{"formula": "Ba8Pd3Au", "sg": "R-3m", "xc": "r2SCAN+rVV10", "Au-site Vzz [×10²¹ V/m²]": -6.19, "asymmetry parameter of the electric field gradient at Au": 0.00}
{"formula": "NaCa2OsO6", "sg": "P21/c, monoclinic", "xc": "r²SCAN", "Os-site Vzz [×10²¹ V/m²]": 19.8, "asymmetry parameter of the electric field gradient at Os": 0.32, "magnitude of CQ(Os) [MHz]": 412, "highest zero-field quadrupole resonance frequency of the Os nuclei [MHz]": 209}
{"formula": "Ca3Au2Ga7", "sg": "R-3m", "xc": "r²SCAN", "Au-site Vzz [×10²¹ V/m²]": -8.97, "asymmetry parameter of the electric field gradient at Au": 0.00, "magnitude of CQ(Au) [MHz]": 119, "highest zero-field quadrupole resonance frequency of the Au nuclei [MHz]": 59.3}
{"formula": "BaAuAlGe2", "sg": "I4mm, tetragonal", "xc": "r²SCAN", "Au-site Vzz [×10²¹ V/m²]": -7.25, "asymmetry parameter of the electric field gradient at Au": 0.00}
{"formula": "RbFeOsP2", "sg": "I-4m2, tetragonal", "xc": "r²SCAN", "Fe-site Vzz [×10²¹ V/m²]": -0.30, "asymmetry parameter of the electric field gradient at Fe": 0.07}
{"formula": "Au4Zn3", "sg": "Im-3m, cubic", "xc": "r²SCAN", "Au-site Vzz [×10²¹ V/m²]": 7.47, "asymmetry parameter of the electric field gradient at Au": 0.00, "magnitude of CQ(Au) [MHz]": 98.8, "highest zero-field quadrupole resonance frequency of the Au nuclei [MHz]": 49.4}
{"formula": "Ti3Rh4Au", "sg": "R-3m, rhombohedral", "xc": "r²SCAN", "Au-site Vzz [×10²¹ V/m²]": 0.59, "asymmetry parameter of the electric field gradient at Au": 0.00, "magnitude of CQ(Au) [MHz]": 7.75, "highest zero-field quadrupole resonance frequency of the Au nuclei [MHz]": 3.88}
{"formula": "MgAu2Zn", "sg": "P4/mmm", "xc": "r²SCAN", "Au-site Vzz [×10²¹ V/m²]": -3.08, "asymmetry parameter of the electric field gradient at Au": 0.00}
{"formula": "PdPtZn3", "sg": "Cmcm, orthorhombic", "xc": "r²SCAN", "Pt-site Vzz [×10²¹ V/m²]": -6.26, "asymmetry parameter of the electric field gradient at Pt": 0.07}
{"formula": "Pd15AuBi4", "sg": "P4/mmm, tetragonal", "xc": "r²SCAN", "Au-site Vzz [×10²¹ V/m²]": 3.55, "asymmetry parameter of the electric field gradient at Au": 0.00, "magnitude of CQ(Au) [MHz]": 47.0, "highest zero-field quadrupole resonance frequency of the Au nuclei [MHz]": 23.5}
{"formula": "Y2PtSi3", "sg": "P6/mmm, hexagonal", "xc": "r²SCAN", "Pt-site Vzz [×10²¹ V/m²]": 16.8, "asymmetry parameter of the electric field gradient at Pt": 0.00, "asymmetry parameter of the electric field gradient at Si": 0.92}
{"formula": "B19 WIr", "xc": "r²SCAN", "Ir-site Vzz [×10²¹ V/m²]": -7.70, "asymmetry parameter of the electric field gradient at Ir": 0.63, "magnitude of CQ(Ir) [MHz]": 152, "highest zero-field quadrupole resonance frequency of the Ir nuclei [MHz]": 80.9}
{"formula": "Pd3AuSb6Te2", "sg": "R-3, rhombohedral", "xc": "r²SCAN", "Pd-site Vzz [×10²¹ V/m²]": -2.63, "Au-site Vzz [×10²¹ V/m²]": -2.38, "asymmetry parameter of the electric field gradient at Au": 0.00}
{"formula": "LaNiAu2", "sg": "Cmcm, orthorhombic", "xc": "r²SCAN", "Au-site Vzz [×10²¹ V/m²]": -7.12, "asymmetry parameter of the electric field gradient at Au": 0.35, "magnitude of CQ(Au) [MHz]": 94.2, "highest zero-field quadrupole resonance frequency of the Au nuclei [MHz]": 48.0}
{"formula": "Cs3Au3Bi2", "sg": "R-3m, rhombohedral", "xc": "r2SCAN+rVV10", "Au-site Vzz [×10²¹ V/m²]": -40.5, "asymmetry parameter of the electric field gradient at Au": 0.20, "magnitude of CQ(Au) [MHz]": 536, "highest zero-field quadrupole resonance frequency of the Au nuclei [MHz]": 270}
{"formula": "Rh2PtIn3", "sg": "P-3m1, trigonal", "xc": "r²SCAN", "Pt-site Vzz [×10²¹ V/m²]": 0.99, "asymmetry parameter of the electric field gradient at Pt": 0.00}
{"formula": "TaNbIrPd", "sg": "Pmmm, orthorhombic", "xc": "r²SCAN", "Ta-site Vzz [×10²¹ V/m²]": 5.28, "asymmetry parameter of the electric field gradient at Ta": 0.77, "highest zero-field quadrupole resonance frequency of the Ta nuclei [MHz]": 81.3, "asymmetry parameter of the electric field gradient at Nb": 0.56}
{"formula": "Ba2AuS", "sg": "Pmmn, orthorhombic", "xc": "r2SCAN+rVV10", "Au-site Vzz [×10²¹ V/m²]": 11.1, "asymmetry parameter of the electric field gradient at Au": 0.51, "magnitude of CQ(Au) [MHz]": 147, "highest zero-field quadrupole resonance frequency of the Au nuclei [MHz]": 76.7}
{"formula": "Zr4Pt", "sg": "I4/m, tetragonal", "xc": "r²SCAN", "Pt-site Vzz [×10²¹ V/m²]": 12.8, "asymmetry parameter of the electric field gradient at Pt": 0.00}
{"formula": "Pd2Cu5Au", "sg": "I4/mmm", "xc": "r²SCAN", "Au-site Vzz [×10²¹ V/m²]": 13.3, "asymmetry parameter of the electric field gradient at Au": 0.00}
{"formula": "AuRhSnSe3", "sg": "Cmcm, orthorhombic", "xc": "r²SCAN", "Au-site Vzz [×10²¹ V/m²]": -31.2, "asymmetry parameter of the electric field gradient at Au": 0.28, "magnitude of CQ(Au) [MHz]": 413, "highest zero-field quadrupole resonance frequency of the Au nuclei [MHz]": 209}
{"formula": "ZrPdPtAu", "sg": "I-4m2", "xc": "r²SCAN", "Au-site Vzz [×10²¹ V/m²]": -19.4, "asymmetry parameter of the electric field gradient at Au": 0.00, "magnitude of CQ(Au) [MHz]": 256, "highest zero-field quadrupole resonance frequency of the Au nuclei [MHz]": 128}
{"formula": "Ti5Rh6Au", "sg": "Immm, orthorhombic", "xc": "r²SCAN", "Au-site Vzz [×10²¹ V/m²]": -4.41, "asymmetry parameter of the electric field gradient at Au": 0.63, "magnitude of CQ(Au) [MHz]": 58.4, "highest zero-field quadrupole resonance frequency of the Au nuclei [MHz]": 31.0}
{"formula": "Ag4AuIn", "sg": "Cmmm, orthorhombic", "xc": "r²SCAN", "Au-site Vzz [×10²¹ V/m²]": -7.91, "asymmetry parameter of the electric field gradient at Au": 0.06, "magnitude of CQ(Au) [MHz]": 105, "highest zero-field quadrupole resonance frequency of the Au nuclei [MHz]": 52.4}